First-principles data

Calculations on the (001) surface of MnP-type PdSn (12.6 Å slab) with LDA yield a density of states within about 0.2 eV of the Fermi level of 0.480 states/eV per atom.